First-principles data

formula	symmetry	method	result
Pr3Ni6Si2	#229	r²SCAN	Pr 5d PDOS at E_F (states/eV/Pr atom) 0.29; Ni 3d PDOS at E_F (states/eV/Ni atom) 0.45; Si 3p PDOS at E_F (states/eV/Si atom) 0.37
Ca3MgIn	#63	r²SCAN	Ca 3d PDOS at E_F (states/eV/Ca atom) 0.51; In 5s PDOS at E_F (states/eV/In atom) 0.014; In 5p PDOS at E_F (states/eV/In atom) 0.64
LaPd4P2	#136	r²SCAN	La 5d PDOS at E_F (states/eV/La atom) 0.74; La 4f PDOS at E_F (states/eV/La atom) 0.13; Pd 4d PDOS at E_F (states/eV/Pd atom) 0.66; P 3p PDOS at E_F (states/eV/P atom) 0.84
Ba2Sn3Ge2	#12	r²SCAN	Ba 5d PDOS at E_F (states/eV/Ba atom) 0.26; Sn 5s PDOS at E_F (states/eV/Sn atom) 0.038; Sn 5p PDOS at E_F (states/eV/Sn atom) 0.27; Ge 4s PDOS at E_F (states/eV/Ge atom) 0.028; Ge 4p PDOS at E_F (states/eV/Ge atom) 0.26